Calculated properties

compound  case  method  remark  result
gaseous NI3  name: nitrogen triiodide  ωB97X-D3(BJ)  -  Hirshfeld atomic charge of N -0.23 e; q_Hirshfeld per I atom 0.08 e
gaseous NiPr2⁺  singlet, rearranged, cation of: diisopropylaminyl radical  ωB97X-D3(BJ)  -  Hirshfeld atomic charge of N 0.02 e
gaseous N(OH)  name: hydroxonitrogen  ωB97X-D3(BJ)  -  Hirshfeld atomic charge of N -0.09 e; net Hirshfeld charge of the hydroxide ligand 0.09 e; Hirshfeld Nα − Nβ for the N atom 1.63; Hirshfeld spin population of the OH ligand 0.37
gaseous NCl⁻  doublet, anion of: nitrogen monochloride  ωB97X-D3(BJ)  the ion is at best metastable  Hirshfeld atomic charge of N -0.65 e; Hirshfeld atomic charge of Cl -0.35 e; Hirshfeld Nα − Nβ for the N atom 0.88; Hirshfeld Nα − Nβ for the Cl atom 0.12
gaseous NH2Cl⁻  doublet, in loosely held pieces, anion of: chloroamine  ωB97X-D3(BJ)  -  Hirshfeld atomic charge of N -0.31 e; lowest net atomic charge on H from Hirshfeld population analysis 0.07 e; maximum Hirshfeld partial charge among the H atoms 0.09 e; Hirshfeld atomic charge of Cl -0.85 e; Hirshfeld Nα − Nβ for the N atom 0.91; Hirshfeld spin population per H atom 0.05